DFT results

- wurtzite Ga0.75Sc0.25N with Y on 12.5% of the cation sites, stress-free, one quasi-random Ga30Sc12Y6N48 cell: r2SCAN+rVV10 (remark: not checked against measurements) thickness-mode electromechanical coupling coefficient kt² 15.8 %
- Cu (space group Fm-3m), substitutional-interstitial Mn-H pair (Mn on the Cu site), 108-site supercell, 1.93 Å apart, sharing 4 host neighbours, H beside 5 Cu: r²SCAN change in relaxation volume upon pair formation -0.1 Å^3, maximum displacement d$_{max}$ of the host atoms 0.07 angstrom, QTAIM atomic charge q(Mn) 0.74 e, shortest Mn-Cu interatomic distance 2.53 angstrom, distance of the manganese atom from its nominal lattice position 0.06 angstrom, QTAIM atomic charge q(H) -0.32 e
- monoclinic (P21/c) ZrO2 with Ca on 6.25% of the cation sites and W on 6.25% of the cation sites, stress-free, one quasi-random Zr28Ca2W2O64 cell: r2SCAN+rVV10 (remark: not checked against measurements) one third of the trace of the optical dielectric tensor 4.96
- aqueous cleavage of the Si-O bond of SiF3-OSi(CH3)3 (a cluster model of a silylated oxide or low-k film) by water (helped by H3PO4), 3 further explicit waters, etchant at 1 mol/L, associative path: LC-ωPBE-D3(BJ)/SMD//B3LYP-D4 (remark: this method missed its lab check) G(TS4) − G(separated reactants) for Si-O cleavage at 25 °C 58.7 kJ mol⁻¹, free energy of the product complex with respect to the isolated reactants at 25 °C 32.6 kJ mol⁻¹